## BaAu₂InS₄ [I222]
r2SCAN+rVV10 results
remark: metallic, and in good metals electrons carry most of the heat
B/G ratio: 2.99
P-wave velocity V_P: 3.11 km/s
transverse sound velocity: 1.50 km/s
average elastic wave velocity v_m: 1.68 km/s
Debye temperature: 173 K
minimum lattice thermal conductivity: 0.41 W m-1 K-1

## TiFe₄Al₈ [I4/mmm]
r2SCAN results
remark: metallic, and in good metals electrons carry most of the heat
B/G ratio: 1.39
P-wave velocity V_P: 7.40 km/s
transverse sound velocity: 4.49 km/s
average elastic wave velocity v_m: 4.96 km/s
Debye temperature: 615 K
minimum lattice thermal conductivity: 1.6 W m-1 K-1

## Ba₂Au₅Sb₃ [Ibam]
r2SCAN+rVV10 results
Ba 5d partial density of states at the Fermi level per eV per Ba atom: 0.36
Au 5d partial density of states at the Fermi level per eV per Au atom: 0.092
Sb 5s partial density of states at the Fermi level per eV per Sb atom: 0.033
Sb 5p partial density of states at the Fermi level per eV per Sb atom: 0.43

## CaCePt₂As₂ [P3̄m1]
r2SCAN results
magnetization: 0.072 T
spin polarization of the density of states at the Fermi level: 74 %

## La₂AgZn₃Al₄ [P4̄m2]
r2SCAN results
absorption cross section per unit volume of a small sphere in water from 400 to 700 nm: 14 μm²/μm³
absorption cross section per unit volume of a small sphere in water from 700 to 1350 nm: 5.5 μm²/μm³

## CrMn2 [P-3m1]
r2SCAN results
optical reflectivity R at 450 nm: 38 %
optical reflectivity R at 550 nm: 28 %
optical reflectivity R at 633 nm: 28 %
optical reflectivity R at 650 nm: 32 %

## Ba2CaP2 [P21/c]
r2SCAN+rVV10 results
hydrostatic pressure coefficient of the energy gap: -4.8 meV/GPa
calculated bandgap volume deformation potential α_V: 0.17 eV
calculated volume deformation potential of the minimum direct band gap: -0.09 eV
hydrostatic bulk modulus: 35.9 GPa

## BaSrNiGa [R3m]
r2SCAN+rVV10 results
unscreened Drude plasma frequency ħω_p: 3.03 eV
lowest principal unscreened plasma frequency: 1.62 eV
lowest plasmon frequency: 4.84 eV
transparency bandwidth above the plasmon resonance: 0.00 eV
−ε_1/ε_2 at 633 nm: 0.82
absorptance averaged over the solar spectrum in the opaque limit: 40 %

## SrAg₂F₄ [C2/m]
r2SCAN + spin-orbit coupling results
spin splitting of the valence band: 0.00 meV
valence-band spin-splitting coefficient α: 0.00 eV Å
CB spin splitting: 0.00 meV
spin-splitting parameter α of the conduction band: 0.00 eV Å

## La2AgAu4Si3 [P-4m2]
r2SCAN results
real part of the relative permittivity at 633 nm: 5.2
imaginary permittivity ε″ at 633 nm: 19

## ordered NiGa₀.₇₅Al₀.₂₅ [P4/mmm]
r2SCAN results
remark: metallic, and in good metals electrons carry most of the heat
B/G ratio: 3.04
P-wave velocity V_P: 5.58 km/s
transverse sound velocity: 2.67 km/s
average elastic wave velocity v_m: 3.00 km/s
Debye temperature: 391 K
minimum lattice thermal conductivity: 1.2 W m-1 K-1

## ScAg₃In [Cmcm]
r2SCAN results
unscreened Drude plasma frequency ħω_p: 3.96 eV
lowest principal unscreened plasma frequency: 2.62 eV
lowest plasmon frequency: 10.31 eV
−ε_1/ε_2 at 633 nm: 0.28
absorptance averaged over the solar spectrum in the opaque limit: 42 %
T_vis of a 10 nm film: 29 %